With r2SCAN, we obtain for Sn4CdO5 (I-4m2, tetragonal) (keeping the CdZn4O5 lattice) a softest optical mode frequency at q = 0 (negative if unstable) of -283.4 cm-1.
Calculations on SnZr2SSe5 (P3m1, trigonal) with r2SCAN+D3(BJ) yield a mean atomic volume of 25 Å3/atom.
Calculations on ZrSc7Sn4 (I-42m) with PBEsol yield a softest optical mode frequency at q = 0 (negative if unstable) of 80.79 cm-1.
Calculations on ordered CaCuSi0.5Ge0.5 (P-6m2, hexagonal) with PBEsol yield a ΔHf of -0.4 eV atom⁻¹.
Calculations on CuCoLaLi (C2, monoclinic) with vdW-DF3-opt2 yield a DOS within ~0.4 eV of EF of 0.593 states/eV per atom.
With optPBE-vdW, we obtain for ordered AgInS0.5Se1.5 (C2, monoclinic) a ΔHf of -0.4 eV atom⁻¹.
Calculations on ordered InAs0.2Sb0.8 (R3m, rhombohedral) with r2SCAN yield a density of 5.571 g/cm3, a mean NN distance of 2.778 Å, an a of 4.576 Å, a c-axis length of 56.02 Å and an average distance from the In site to its 4 nearest neighbors of 2.803 Å.
With r2SCAN, we obtain for Au2WNb (Pmmm, orthorhombic) a density of 16.60 g/cm3, a mean NN distance of 2.765 Å, an a of 2.784 Å, a b-axis length of 4.318 Å, a c-axis length of 5.580 Å and an average distance from the Au site to its 12 nearest neighbors of 2.878 Å.
With rev-vdW-DF2, we obtain for ordered Ba0.8Ca0.2Te (I4/mmm, tetragonal) (under biaxial strain of +0.8% in the (110) plane) a strain energy Es of 1.444 meV/atom and an average in-plane stress (tensile positive) of 0.683 GPa.
Calculations on Ga5InBAs7 (R3m, rhombohedral) with LDA (remark: doubtful: it includes the strain energy of another functional's geometry) yield a ΔHf of -0.1 eV atom⁻¹.
With PBEsol, we obtain for NiPtIr2 (I-4m2, tetragonal) (under biaxial strain of -0.75% in the (001) plane) a DOS within ~0.2 eV of EF of 1.132 states/eV per atom, an average vF of 3.505 10⁵ m/s, a strain energy Es of 2.382 meV/atom and an average in-plane stress (tensile positive) of -3.975 GPa.
With PET-OMAD-S+D3(BJ) (machine-learned potential), we obtain for Zr2HfS2Se4 (P3m1, trigonal) (under biaxial strain of -0.75% in the (0001) plane) (remark: without LO-TO splitting) a highest Γ-point phonon frequency of 334 cm-1.
Calculations on ZrAuAl (F-43m) with WC yield a ΔHf of -0.6 eV atom⁻¹.
Calculations on K3LiO2 (Pn-3m) with MACE-MPA-0 (machine-learned potential) yield a frequency of the highest optical mode at Γ in the computed cell of 318.3 cm-1.
With HSE06, we obtain for Cu6ZrSc (P4/mmm, tetragonal) a DOS within ~0.2 eV of EF of 0.639 states/eV per atom.
With r2SCAN, we obtain for VTiTaN3 (P3, trigonal) a DOS within ~0.4 eV of EF of 0.284 states/eV per atom.